MgGa₂SnN₄ in I4̄2m, tetragonal by r2SCAN+rVV10 → calculated E_gap 1.6 eV
Rb₂SiAs₂ in Ibam, orthorhombic by evGW0 → calculated E_gap 2.4 eV